gaseous SiF(OH), name: fluoro(hydroxo)silicon / PBE0-D3(BJ)//ωB97X-D3(BJ) (remark: not checked against measurements; more diffuse functions might bind the anion more; the ion is at best metastable) / EA_adiab 0.08 eV / vertical detachment energy (VDE) of the anion 0.32 eV
anatase (TiO₂), Cu_Ti defect, charge 0, spin 3/2, about C2v symmetry, nucleus: Ti with 6 O at 1.88 to 1.98 Å, 3.75 Å from the atom with the most spin, mean of 2 alike / r²SCAN on HSE06 geometries (remark: hardly checked against measurements for such a metal; a lower, rearranged state exists; in a test radical the isotropic part was over 25% off the all-electron value) / isotropic HFCC of titanium-47 -1.64 MHz / axial component of the ⁴⁷Ti hyperfine tensor, (A∥ − a_iso)/2 -0.38 MHz